DFT results

When Ta3B (P4/mbm) is calculated with DFT (r2SCAN), the magnetization M is 0.0 μ_B/atom.
We ran r2SCAN+U on NiTcO3 (R3c, no. 161) and found that its magnetization M is 0.0 μ_B/atom.
We ran DFT (r2SCAN) on HfFe11Co4Be32 (F-43m) and found that its magnetization M is 0.7 μ_B/atom.
When Zr4Ta2Mn7 (R-3m) is calculated with DFT (r2SCAN) (remark: the magnetic order is undecided), the magnetization M is 0.2 μ_B/atom.
When ZrRu2O6 (P42/mnm, no. 136) is calculated with DFT (r2SCAN), the magnetization M is 0.0 μ_B/atom.
When Mn3Ti5N5 (P4/mmm, no. 123) is calculated with DFT (r2SCAN), the magnetization M is 0.0 μ_B/atom.
We ran r2SCAN+U on CaFeScO4 (Pmc21, no. 26) and found that its magnetization M is 0.0 μ_B/atom.
We ran DFT (r2SCAN) on CoNi7 (Im-3m, no. 229) and found that its magnetization M is 0.8 μ_B/atom.